Simulation summary

At the PBEsol ΔSCF on r²SCAN+rVV10 geometries level, an S atom (bonded to 2 O, and to 2 Ru of the surface) of intact adsorbed SO2 on Ru(0001), with a full layer of H in fcc hollows (coverage 0.99 per nm²) (remark: a bond of the surface opens) shows a S 2p3/2 core-level binding energy relative to EF (calibrated against one experimental peak) of 164.92 eV.

At the r²SCAN ΔSCF on r²SCAN+rVV10 geometries level, an S atom (in F4S, which has no bond to the surface; bonded to 4 F) of reacted SF6 (split into F4S (with no bond to the surface) and 2 × F (on Si)) on Si0.5Ge0.5(100), with OH on each dimer's Si and H on its Ge, on alternate sides of the row (coverage 0.82 per nm²) (remark: its lab check passed, but had no case like this; one random arrangement of the alloy; other products may be lower; less sure, as electrons probably drifted into a level that the hole pulls down; a charge-transfer final state, so the main line may lie higher) shows a S 2p3/2 BE (vs. E_vac of the adsorbate-free surface, one-point calibration to experiment) of 173.52 eV.

According to PBEsol ΔSCF on r²SCAN+rVV10 geometries, an S atom (in CH3O3S, which has no bond to the surface; bonded to 3 O and C) of reacted MeSO3H (split into CH3O3S (with no bond to the surface) and H (on N)) on TiN(111), with a full layer of NH in the places of the next N (coverage 1.08 per nm²) (remark: its lab check passed, but had no case like this; an idealized termination; other products may be lower; the hole is probably overscreened in this small cell) has a S 2p3/2 core-level binding energy relative to EF (calibrated against one experimental peak) of 167.62 eV.

According to PBEsol ΔSCF on r²SCAN+rVV10 geometries, an S atom (bonded to 3 Co of the surface) of reacted SOCl2 (split into S (on Co), O (on Co) and 2 × Cl (on Co)) on adsorbate-free Co (0001) facet (coverage 1.19 per nm²) (remark: other products may be lower) has a S 2p3/2 core-level binding energy relative to EF (calibrated against one experimental peak) of 161.07 eV.

At the PBEsol ΔSCF on r²SCAN+rVV10 geometries level, an S atom (bonded to H and C, and to Hf of the surface) of intact adsorbed EtSH on amorphous HfO2 with 6.7 F per nm² (coverage 0.84 per nm²) (remark: its lab check passed, but had no case like this; one small patch, and a learned potential made the glass; the surface is metastable, as it has a lower form) shows a S 2p3/2 BE (vs. E_vac of the adsorbate-free surface, one-point calibration to experiment) of 169.59 eV.